{"formula": "a 2-atom Au cluster on Si(111), with one H on each top Si atom", "case": "lowest form found, including any reaction with the surface", "xc": "rev-vdW-DF2", "remark": "the same calculation in r2SCAN+rVV10 missed its lab check; it reacts with the surface, and a lower structure may well be missing", "−E_form per atom of the adsorbed cluster, relative to isolated adatoms (positive = stable) [eV]": 1.39, "energy per atom relative to the bulk metal [eV]": 1.03, "average energy per atom needed to remove all atoms of the cluster from the surface to vacuum as free atoms [eV]": 2.34}
{"formula": "a 4-atom Ru cluster on Mo(110)", "case": "lowest form found, unreacted with the surface", "xc": "r²SCAN+rVV10", "remark": "this method missed its lab check", "−E_form per atom of the adsorbed cluster, relative to isolated adatoms (positive = stable) [eV]": 0.09, "E_detach (one atom to an isolated adatom) [eV]": 0.18, "energy per atom relative to the bulk metal [eV]": 0.37, "average energy per atom needed to remove all atoms of the cluster from the surface to vacuum as free atoms [eV]": 6.30, "dissociation energy into adsorbed 2-atom and 2-atom clusters [eV]": 0.42}
{"formula": "supported Pt_3 cluster on Ru(0001) with a quarter-monolayer (2×2) adlayer of hcp-site O", "case": "most stable cluster geometry obtained, surface reaction not included", "xc": "PBEsol", "remark": "the same calculation in r2SCAN+rVV10 missed its lab check", "−E_form per atom of the adsorbed cluster, relative to isolated adatoms (positive = stable) [eV]": 0.37, "energy per atom relative to the bulk metal [eV]": 0.91}
{"formula": "supported Ta_3 cluster on bare AlN(10-10)", "case": "most stable cluster geometry obtained, surface reaction not included", "xc": "r²SCAN+rVV10", "remark": "this method missed its lab check; the flat form isn't level", "−E_form per atom of the adsorbed cluster, relative to isolated adatoms (positive = stable) [eV]": 1.25, "energy per atom relative to the bulk metal [eV]": 2.41, "average energy per atom needed to remove all atoms of the cluster from the surface to vacuum as free atoms [eV]": 5.89}
{"formula": "adsorbed Co cluster of 3 atoms on alpha-cristobalite SiO2 (101) having 4.9 Si-CH3 terminations per nm²", "case": "most stable cluster geometry obtained, surface reaction not included", "xc": "PBEsol", "remark": "the same calculation in r2SCAN+rVV10 missed its lab check; an atom lies within the surface; rests on an intact structure that is metastable against reacting with the surface; the flat form isn't level", "−E_form per atom of the adsorbed cluster, relative to isolated adatoms (positive = stable) [eV]": 2.05, "E_detach (one atom to an isolated adatom) [eV]": 3.10, "energy per atom relative to the bulk metal [eV]": 3.31, "average energy per atom needed to remove all atoms of the cluster from the surface to vacuum as free atoms [eV]": 2.51}
{"formula": "a 2-atom Ti cluster on TiN(111), with a full layer of O in the places of the next N", "case": "lowest form found, unreacted with the surface", "xc": "RPBE", "remark": "the same calculation in r2SCAN+rVV10 missed its lab check; an idealized termination", "−E_form per atom of the adsorbed cluster, relative to isolated adatoms (positive = stable) [eV]": -0.54, "E_detach (one atom to an isolated adatom) [eV]": -1.09, "energy per atom relative to the bulk metal [eV]": 0.22, "average energy per atom needed to remove all atoms of the cluster from the surface to vacuum as free atoms [eV]": 4.59}
{"formula": "Ru_2/1T-SnS2 (monolayer)", "case": "most stable cluster geometry obtained, surface reaction not included", "xc": "r²SCAN+rVV10", "remark": "this method missed its lab check; a much lower form may have been missed; rests on an intact structure that is metastable against reacting with the surface", "−E_form per atom of the adsorbed cluster, relative to isolated adatoms (positive = stable) [eV]": -1.09, "E_detach (one atom to an isolated adatom) [eV]": -2.17, "energy per atom relative to the bulk metal [eV]": 2.96, "average energy per atom needed to remove all atoms of the cluster from the surface to vacuum as free atoms [eV]": 3.71}
{"formula": "cluster of 2 Mo atoms on Al(111)", "case": "most stable cluster geometry obtained, surface reaction not included", "xc": "RPBE", "remark": "the same calculation in r2SCAN+rVV10 missed its lab check; rests on an intact structure that is metastable against reacting with the surface", "−E_form per atom of the adsorbed cluster, relative to isolated adatoms (positive = stable) [eV]": 0.90, "E_detach (one atom to an isolated adatom) [eV]": 1.81, "energy per atom relative to the bulk metal [eV]": 2.09, "average energy per atom needed to remove all atoms of the cluster from the surface to vacuum as free atoms [eV]": 3.56}
{"formula": "W_6 on single-layer MoTe2", "case": "most stable cluster geometry obtained, surface reaction not included", "xc": "HSE06+D3(BJ)//r²SCAN+rVV10", "remark": "the same calculation in r2SCAN+rVV10 missed its lab check; an atom lies within the surface; includes the cost of raising sunken adatoms to the surface; rests on an intact structure that is metastable against reacting with the surface", "−E_form per atom of the adsorbed cluster, relative to isolated adatoms (positive = stable) [eV]": -0.64}
{"formula": "Sn_4 on single-layer MoS2", "case": "most stable cluster geometry obtained, surface reaction not included", "xc": "rev-vdW-DF2", "remark": "the same calculation in r2SCAN+rVV10 missed its lab check", "−E_form per atom of the adsorbed cluster, relative to isolated adatoms (positive = stable) [eV]": 1.33, "E_detach (one atom to an isolated adatom) [eV]": 1.94, "dissociation energy into adsorbed 2-atom and 2-atom clusters [eV]": 2.00}
{"formula": "supported Rh_5 cluster on bare RuAl(110)", "case": "most stable cluster geometry obtained, surface reaction not included", "xc": "RPBE", "remark": "the same calculation in r2SCAN+rVV10 missed its lab check; a larger cell may hold a lower, longer shape", "−E_form per atom of the adsorbed cluster, relative to isolated adatoms (positive = stable) [eV]": 0.31, "E_detach (one atom to an isolated adatom) [eV]": 0.60, "energy per atom relative to the bulk metal [eV]": 0.35, "average energy per atom needed to remove all atoms of the cluster from the surface to vacuum as free atoms [eV]": 4.64, "dissociation energy into adsorbed 3-atom and 2-atom clusters [eV]": 0.41}
{"formula": "a 6-atom Mo cluster on β-Si3N4(10-10) with 4.5 NH2 and 4.5 NH per nm²", "case": "lowest form found, unreacted with the surface", "xc": "HSE06+D3(BJ)//r²SCAN+rVV10", "remark": "the same calculation in r2SCAN+rVV10 missed its lab check; may include a change of the surface itself; rests on an intact structure that is metastable against reacting with the surface", "−E_form per atom of the adsorbed cluster, relative to isolated adatoms (positive = stable) [eV]": 2.35, "dissociation energy into adsorbed 4-atom and 2-atom clusters [eV]": 3.88}